Computed values

- Ni2Mn3O8 (space group R-3m): r²SCAN+U crystal density 4.88 g cm⁻³, energy above the lowest-energy combination of other phases 51 meV per atom
- YBi3S6 (space group P21/m): r²SCAN+rVV10 atomic volume 25.1 Å^3/atom